Computed values

* gas-phase reaction SbMe2(iBu) → SbMe2 + iBu: r2SCAN-D4//PBE0-D3(BJ) BDE at 298 K 215.1 kJ mol⁻¹
* gas-phase reaction Ga(SH)3 → Ga(SH)2 + SH: ωB97M(2)//PBE0-D3(BJ) (remark: not checked against measurements) BDE at 298 K 343.0 kJ mol⁻¹
* gas-phase reaction SiCl3(dmae) → SiCl3 + dmae, dmae: 2-dimethylaminoethoxo: ωB97M(2)//PBE0-D3(BJ) (remark: not checked against measurements) BDE at 298 K 500.1 kJ mol⁻¹
* the gas-phase reaction MoCp(CO)2(NO) → Mo(CO)2(NO) + Cp: ωB97M-V//PBE0-D3(BJ) in PySCF (remark: not checked against measurements; unsure, as CCSD(T) disagrees) BDE at 298 K 507.7 kJ mol⁻¹
* gas-phase reaction GaCl(OH)2 → Ga(OH)2 + Cl: CCSD(T)//PBE0-D3(BJ) (remark: not checked against measurements) BDE at 298 K 417.6 kJ mol⁻¹
* gas-phase reaction SbCl2(OiPr) → SbCl2 + OiPr: PBE0-D3(BJ) (remark: not checked against measurements) BDE at 298 K 297.2 kJ mol⁻¹, reaction entropy at 298 K and 1 bar 187 J/(mol K)
* gas-phase reaction AlMe2(GeH3) → AlMe2 + GeH3: r2SCAN-D4//PBE0-D3(BJ) (remark: not checked against measurements) BDE at 298 K 274.0 kJ mol⁻¹
* gas-phase reaction GeMe3(NC4H8) → GeMe3 + NC4H8, NC4H8: pyrrolidino: ωB97M-V//PBE0-D3(BJ) (remark: not checked against measurements) BDE at 298 K 310.6 kJ mol⁻¹, ΔG (298 K, 1 bar) 256 kJ mol⁻¹, ΔG (500 K, 1 bar) 216 kJ mol⁻¹, ΔG (700 K, 1 bar) 177 kJ mol⁻¹